With r2SCAN on HSE06 geometries, we obtain for a silver interstitial defect (Ag_i) in GaN (gallium(III) nitride) (charge +2, spin 1/2, about Cs symmetry, nucleus: Ga with 4 N at 1.85 to 2.11 Å, 1 Ag at 2.35 Å and 3 Ga at 2.58 to 2.67 Å, part of the defect, 3.54 Å from the atom with the most spin) a quadrupole coupling eQVzz/h of ⁶⁹Ga of -39.8 MHz and a net spin on the atom (in its Voronoi cell) of 0.001 electrons.